When the electron-induced loss of a singly charged iodine cation from gas-phase SiHFI leaving neutral SiHF and 2 free electrons is calculated with CCSD(T)//ωB97X-D3(BJ) (remark: not checked against measurements), the reaction threshold energy from thermochemistry at 0 K is 12.05 eV. We ran PBE0-D3(BJ)//ωB97X-D3(BJ) on the gas-phase ion-pair formation e⁻ + SH(NEt2) → SH⁻ + NEt2⁺ (rearranged) + e⁻ (remark: not checked against measurements) and found that its reaction threshold energy from thermochemistry at 0 K is 5.39 eV. We ran PBE0-D3(BJ)//ωB97X-D3(BJ) on the gas-phase DEA channel RuCl3(NH2) + e⁻ → RuCl3 + NH2⁻ (remark: not checked against measurements) and found that its reaction threshold energy from thermochemistry at 0 K is 1.85 eV. When e + InF3(C2H4) → C2H4 + InF3+ + 2e (dissociative ionization, gas phase) is calculated with ωB97M-V//ωB97X-D3(BJ) (remark: not checked against measurements), the reaction threshold energy from thermochemistry at 0 K is 13.71 eV. We ran ωB97M-V//ωB97X-D3(BJ) on dissociative ionization of gas-phase YCl3(OH2) by electron impact to give YCl2(OH2)⁺ + Cl + 2e⁻ (remark: not checked against measurements) and found that its reaction threshold energy from thermochemistry at 0 K is 11.27 eV. When the gas-phase dissociative electron attachment e⁻ + SnCl3(OH) → SnCl2(OH) + Cl⁻ is calculated with PBE0-D3(BJ)//ωB97X-D3(BJ) (remark: not checked against measurements), the reaction threshold energy from thermochemistry at 0 K is 0.01 eV. When dissociative ionization of gas-phase SnCl2I by electron impact to give SnCl2⁺ + I + 2e⁻ is calculated with B2GP-PLYP-D3(BJ)//ωB97X-D3(BJ) (remark: not checked against measurements), the reaction threshold energy from thermochemistry at 0 K is 10.74 eV. We ran r2SCAN-D4//ωB97X-D3(BJ) on dissociative ionization of gas-phase NiHBr by electron impact to give NiH⁺ + Br + 2e⁻ (remark: not checked against measurements) and found that its reaction threshold energy from thermochemistry at 0 K is 11.72 eV. We ran r2SCAN-D4//ωB97X-D3(BJ) on the gas-phase dissociative ionization e⁻ + FeCp(OH) → FeCp + OH⁺ + 2 e⁻ (remark: not checked against measurements; a ground state's spin is unsure) and found that its reaction threshold energy from thermochemistry at 0 K is 17.44 eV. We ran B2GP-PLYP-D3(BJ)//ωB97X-D3(BJ) on the gas-phase dissociative electron attachment e⁻ + tBuBr → tBu⁻ + Br (parent molecule: tert-butyl bromide) (remark: not checked against measurements) and found that its reaction threshold energy from thermochemistry at 0 K is 3.04 eV. When the electron-induced loss of a singly charged fluorine cation from gas-phase TiF3(NH3) leaving neutral TiF2(NH3) and 2 free electrons is calculated with r2SCAN-D4//ωB97X-D3(BJ) (remark: not checked against measurements), the reaction threshold energy from thermochemistry at 0 K is 23.66 eV. When the gas-phase dissociative ionization e⁻ + SiH3(OEt) → SiH2(OEt) + H⁺ + 2 e⁻ is calculated with ωB97M-V//ωB97X-D3(BJ) (remark: not checked against measurements), the reaction threshold energy from thermochemistry at 0 K is 17.40 eV. When the gas-phase dissociative electron attachment e⁻ + BF3(PMe3) → BF2(PMe3)⁻ (as loosely held pieces) + F is calculated with r2SCAN-D4//ωB97X-D3(BJ) (remark: not checked against measurements), the reaction threshold energy from thermochemistry at 0 K is 6.68 eV. When the gas-phase dissociative electron attachment e⁻ + BMe2Br → BMe2 + Br⁻ is calculated with PBE0-D3(BJ)//ωB97X-D3(BJ) (remark: not checked against measurements), the reaction threshold energy from thermochemistry at 0 K is 1.25 eV. We ran ωB97M-V//ωB97X-D3(BJ) on the gas-phase dissociative electron attachment e⁻ + GaCl2(dmp) → GaCl(dmp)⁻ + Cl (dmp: 3-dimethylaminopropyl) (remark: not checked against measurements) and found that its reaction threshold energy from thermochemistry at 0 K is 3.34 eV. We ran B2GP-PLYP-D3(BJ)//ωB97X-D3(BJ) on the gas-phase ion-pair formation e⁻ + CF3CH=CHF → CF3CHCF⁺ (rearranged) + H⁻ + e⁻ (parent molecule: (E)-1,3,3,3-tetrafluoropropene) (remark: not checked against measurements) and found that its reaction threshold energy from thermochemistry at 0 K is 11.20 eV. When the gas-phase dissociative electron attachment e⁻ + HiPr-amd → CH3CHNC(CH3)NHCH(CH3)2 + CH3⁻ (parent molecule: N,N'-diisopropylacetamidine) is calculated with ωB97M-V//ωB97X-D3(BJ) (remark: not checked against measurements), the reaction threshold energy from thermochemistry at 0 K is 3.13 eV. When the gas-phase dissociative electron attachment e⁻ + ZnEt(iBu) → Zn(iBu)⁻ + C2H5 is calculated with PBE0-D3(BJ)//ωB97X-D3(BJ) (remark: not checked against measurements), the reaction threshold energy from thermochemistry at 0 K is 1.99 eV. When the gas-phase ion-pair formation e⁻ + InCl2(StBu) → InCl(StBu)⁺ + Cl⁻ + e⁻ is calculated with PBE0-D3(BJ)//ωB97X-D3(BJ) (remark: not checked against measurements), the reaction threshold energy from thermochemistry at 0 K is 7.27 eV. When the gas-phase dissociative ionization e⁻ + SiFBrI2 → SiBrI2⁺ + F + 2 e⁻ is calculated with r2SCAN-D4//ωB97X-D3(BJ) (remark: not checked against measurements), the reaction threshold energy from thermochemistry at 0 K is 13.48 eV. When the EI fragmentation pathway CBr + e⁻ → C⁺ + Br + 2e⁻ (gas phase) is calculated with B2GP-PLYP-D3(BJ)//ωB97X-D3(BJ) (remark: not checked against measurements), the reaction threshold energy from thermochemistry at 0 K is 14.60 eV. We ran B2GP-PLYP-D3(BJ)//ωB97X-D3(BJ) on the reaction HNC(g) + e⁻ → NH(g) + C⁻(g) (parent molecule: hydrogen isocyanide) (remark: not checked against measurements) and found that its reaction threshold energy from thermochemistry at 0 K is 7.78 eV. When the gas-phase DEA channel VO(NH2) + e⁻ → VO + NH2⁻ is calculated with ωB97M-V//ωB97X-D3(BJ) (remark: not checked against measurements), the reaction threshold energy from thermochemistry at 0 K is 2.76 eV. We ran r2SCAN-D4//ωB97X-D3(BJ) on the gas-phase ion-pair formation e⁻ + SiF2(NHMe) → SiF2⁻ + NHMe⁺ (rearranged) + e⁻ (remark: not checked against measurements) and found that its reaction threshold energy from thermochemistry at 0 K is 8.12 eV. We ran PBE0-D3(BJ)//ωB97X-D3(BJ) on the gas-phase dissociative ionization e⁻ + Ir(C5Me5)(cod) → Ir(C5Me5) + cod⁺ + 2 e⁻ (cod: 1,5-cyclooctadiene) (remark: not checked against measurements; a ground state's spin is unsure) and found that its reaction threshold energy from thermochemistry at 0 K is 13.62 eV. When the gas-phase ion-pair formation e⁻ + GaH2Ph → GaHPh⁺ + H⁻ + e⁻ is calculated with ωB97M-V//ωB97X-D3(BJ) (remark: not checked against measurements), the reaction threshold energy from thermochemistry at 0 K is 8.94 eV. We ran r2SCAN-D4//ωB97X-D3(BJ) on e + W(CO)2(N2) → CO + W(CO)(N2)+ + 2e (dissociative ionization, gas phase) (remark: not checked against measurements) and found that its reaction threshold energy from thermochemistry at 0 K is 10.00 eV. We ran r2SCAN-D4//ωB97X-D3(BJ) on the EI fragmentation pathway AlBr + e⁻ → Al⁺ + Br + 2e⁻ (gas phase) (remark: not checked against measurements) and found that its reaction threshold energy from thermochemistry at 0 K is 10.65 eV. We ran PBE0-D3(BJ)//ωB97X-D3(BJ) on the electron-induced loss of a singly charged chlorine cation from gas-phase SiFCl2Br leaving neutral SiFClBr and 2 free electrons (remark: not checked against measurements) and found that its reaction threshold energy from thermochemistry at 0 K is 17.59 eV. We ran PBE0-D3(BJ)//ωB97X-D3(BJ) on the electron-impact fragmentation of Mo(C2H4)(CO)2 gas into the anion Mo(CO)2⁻ and the cation C2H4⁺ (remark: not checked against measurements) and found that its reaction threshold energy from thermochemistry at 0 K is 10.93 eV. When the gas-phase dissociative ionization e⁻ + Nb(O)H2 → Nb(O)H + H⁺ + 2 e⁻ is calculated with B2GP-PLYP-D3(BJ)//ωB97X-D3(BJ) (remark: not checked against measurements), the reaction threshold energy from thermochemistry at 0 K is 16.42 eV. When the gas-phase dissociative ionization e⁻ + YMeCl2 → YCl2 + CH3⁺ + 2 e⁻ is calculated with CCSD(T)//ωB97X-D3(BJ) (remark: not checked against measurements), the reaction threshold energy from thermochemistry at 0 K is 12.70 eV.